With r2SCAN with HSE06 band edges, we obtain for Pm_Sr in monoclinic Sr3MoO6 (P2_1/c) (Wyck. 2a, frac. coords. 0 0 0) (remark: further charges may be stable) a N_unpaired (excluding 4f, q = +1) of 0.00 and a N_unpaired (excluding 4f, q = 0) of 1. With DFT-r2SCAN, we obtain for a (1 0 1)-oriented surface of tetragonal Ce2WC2 (P4_2/mnm) (top layer a half-occupied layer of Ce, then C and, on the other side, top layer a half-occupied layer of Ce, then W) a surface energy averaged over both terminations of 1.73 J/m2 and an average isotropic surface stress (positive = tensile) of 1.0 N/m.